Simulation summary

Compound; System; Theory; Remark; Result
ZnF2(110) plus one ZnF2 unit; reaction Zn* + F* + Hhfac(g) → Zn(hfac)* + HF(g) at the added Zn atom (originally bonded to 5 F), 1.65 nm² cell; RPBE//r2SCAN+rVV10; not checked against measurements; energy change on ligand uptake 0.00 eV
clean W(110) surface; "tetrakis(dimethylamido)hafnium adsorbed on a full inhibitor layer of N,N-dimethylaniline (bound by PhNMe2 → C8H10N* + ½ H2; 2.0 per nm²), 1.48 nm² cell"; rev-vdW-DF2//r2SCAN+rVV10; not checked against measurements; non-dissociative adsorption energy (negative if bound) -0.76 eV
gaseous GaCl3(py); name: trichloro(pyridine)gallium; ωB97M-V//ωB97X-D3(BJ); -; "proportion of Cl 3p character in the vertically ionised molecular orbital 100 %; RMS radius of the orbital vacated by vertical ionization 2.3 Å"
amorphous MoO3 with an OH density of 4.1 nm⁻², as a model of native Mo oxide; "reaction [C2H5O]* + Hf(NMe2)4 → NMe2* + [C2H5O]Hf(NMe2)3 (Hf(NMe2)4 = tetrakis(dimethylamido)hafnium) at a full inhibitor layer of ethanol (bound by EtOH + OH* → C2H5O* + H2O; 3.4 per nm²), 1.46 nm² cell, gas at 10 Pa"; transition-state theory on optB88-vdW//r2SCAN+rVV10; "not checked against measurements; one patch of a glass that a learned potential made; with estimated vibrations"; "activation energy from the local Arrhenius slope for gaseous product desorption at 250 °C 1.49 eV; log10 k_des (k_des in s⁻¹) for the gaseous product at 250 °C 5.2"
gaseous Rh(acac); name: (acetylacetonato)rhodium; binary-encounter-Bethe (BEB) theory on Hartree-Fock orbitals with an ωB97M-V threshold; "not checked against measurements; Hartree-Fock's electronic state may differ from DFT's; a ground state's spin is unsure; spin-contaminated"; "total electron ionization cross section at 50 eV 19.0 Å²; total electron ionization cross section at 70 eV 20.5 Å²; total electron ionization cross section at 100 eV 20.3 Å²; total electron ionization cross section at 200 eV 16.7 Å²; total electron ionization cross section at 500 eV 10.1 Å²; total electron ionization cross section at 1000 eV 6.21 Å²"
α-cristobalite SiO2(101) surface with 4.9 single silanol groups per nm²; "band of the Hf-O stretch of OH bonded to Hf (mixed with the motion of the slab's own bonds; the highest in wavenumber of 3 such; one mode per cell) at the reacting site before the step Hf-O-H* + ZrCl4 → Hf-O-ZrCl3* + HCl (earlier: HfCl4 binds at O-H and loses Cl as HCl, then H2O replaces the grafted group's Cl with OH, releasing HCl (three times)), 1.6 nm² cell"; r2SCAN+rVV10; -; "average interatomic distance in the bonds that stretch 1.916 Å; k_∥ (Cartesian, interatomic, along the bond) 25.2 eV/Å²"
indium monophosphide; indium vacancy (V_{In}), charge 0, spin 1/2, about Cs symmetry, nucleus: P with 4 In at 2.55 to 2.59 Å, 2.59 Å from the atom with the most spin; r2SCAN on HSE06 geometries; "a lower, rearranged state exists; the state is in doubt; the isotropic part lacks core polarization"; "isotropic ³¹P hyperfine coupling constant 155 MHz; ³¹P anisotropic hyperfine coupling constant b (A∥ = a + 2b) 17.1 MHz"
m-HfO2 (-111) slab in vacuum (P21/c, 6 cation layers); bare, doped with 1 Be for Hf and 1 O vacancy per 44 Å² cell, dopants in the middle layers; one-shot HSE06 on r2SCAN+rVV10 orbitals and geometries; not checked against measurements; solution energy (taking up wurtzite BeO and giving off monoclinic HfO2) 3.060 eV per Be
CH3O adsorbed on Al-terminated γ-TiAl(110); -; optB88-vdW//rev-vdW-DF2; the same calculation in rev-vdW-DF2 missed its lab check; formation energy E_f with respect to gaseous CH4, H2O and H2 -0.35 eV
polar orthorhombic (Pca21) Hf0.5Zr0.5O2 with Zn on 6.25% of the cation sites and compensating vacancies on 3.12% of the O sites; stress-free, one quasi-random Hf15Zr15Zn2O62 cell, uniform polarization reversal with the polar and spacer layers swapping roles; DFT (LDA); "the same calculation in r2SCAN+rVV10 missed its lab check; real films switch at far lower fields"; "forward intrinsic coercive field (maximum-slope estimate from the switching path) 8.8 MV/cm; backward intrinsic coercive field (maximum-slope estimate from the switching path) 3.2 MV/cm"
gas-phase reaction Bi(CF3)3 → Bi(CF3)2 + CF3; -; a collision-limit estimate on r2SCAN-D4//PBE0-D3(BJ); not checked against measurements; "log10 of an upper bound on the high-pressure rate constant in s⁻¹ at 200 °C -0.7; log10 of an upper bound on the high-pressure rate constant in s⁻¹ at 300 °C 2.9; log10 of an upper bound on the high-pressure rate constant in s⁻¹ at 400 °C 5.4"
reaction Rh(CH3NC(CH2)NCH3)(CO)2* → Rh(CO)2* + CH3NC(CH2)NCH3* on Si-terminated MnP-type RhSi(011) (axes b < a < c); -; rev-vdW-DF2; -; "d(Rh–N) at the transition state for the bond being cleaved 2.92 Å; magnitude of the TS imaginary frequency with the slab atoms held fixed 57 cm^-1; transition-state net Bader charge of the adsorbate -1.73 e; ZPE correction to the forward barrier -0.03 eV"
Si(111) with a monolayer of H (one on each outermost Si atom); etch step (*Si)SiH2(OH) + HCl(g) → *SiH + SiH2Cl(OH)(g) (HCl breaking the last Si-Si back bond), 1.15 nm² cell; transition-state theory on RPBE//r2SCAN+rVV10; r2SCAN+rVV10 missed its lab check on barriers; "log₁₀[r(1 Torr, 25 °C)/s⁻¹] for reaction from the gas phase (r per free site) -24.2; log₁₀[r(1 Torr, 250 °C)/s⁻¹] for reaction from the gas phase (r per free site) -12.9; log₁₀[r(1 Torr, 600 °C)/s⁻¹] for reaction from the gas phase (r per free site) -6.8"
Si0.5Ge0.5(100)(2×1) with one H per dimer atom; etch step (*Si)2(*SiH)GeF + HF(g) + H2O(g) → (*Si)(*SiH)GeF2 + *SiH + H2O(g) (HF breaking the Ge-Si back bond, with H2O as the proton's relay), at a site where one Ge atom starts bonded to F at 1.76, Si at 2.40, Si at 2.41, Si at 2.45 Å, 1.22 nm² cell; transition-state theory on RPBE//r2SCAN+rVV10; "r2SCAN+rVV10 missed its lab check on barriers; one random arrangement of the alloy; other bonds change too"; "log10 of the surface reaction rate constant in s⁻¹ at 25 °C, from the adsorbed state -19.2; log10 of the surface reaction rate constant in s⁻¹ at 250 °C, from the adsorbed state -6.0"
pristine RuAl(110); "surface Al atom (bonded to 6 Ru and 3 Al, and to Cl of the adsorbate; level with the adsorbate-free surface's top heavy atom) beside reacted HCl (split into Cl (on Al and Ru) and H (on Ru)), coverage 1.00 per nm²"; PBEsol ΔSCF on r2SCAN+rVV10 geometries; "its lab check passed, but had no case like this; its calibration, in a metal, may not carry over; other products may be lower"; BE(Al 2p3/2) relative to the Fermi edge with single-line experimental calibration 72.33 eV
unsupported monoclinic θ-Al2O3(001) film (C2/m, 6 cation layers); indexed on a 11.8 × 2.9 × 5.6 Å cell, 2×1 cell, with 3 HF taken up on each face per 34 Å² cell; r2SCAN+rVV10; not checked against measurements; "mean cation–O bond length for 4-coordinate O at the surface 1.93 Å; average Bader charge on surface O atoms bonded to 4 cations -1.68 e; average bond length d_avg between surface OH and its 2 coordinating cations 1.82 Å; mean Bader charge q_B of surface OH species shared by 2 metal centres -0.86 e; average net Bader charge of surface H2O not coordinated to any cation 0.06 e"